Crystal & Space group & Functional & Volume [Å^3/atom] \\
\hline
NbMoV$_{8}$Si$_{6}$ & I$\bar{4}$2m & r2SCAN meta-GGA & 13 \\
GeBiSbTe4 & R3m & rVV10 & 33 \\
ScPb2BiO6 & Amm2 & SevenNet-0 (machine-learned potential) & 15 \\
Ni2InBi & Pmn21 & GGA-PBEsol & 17 \\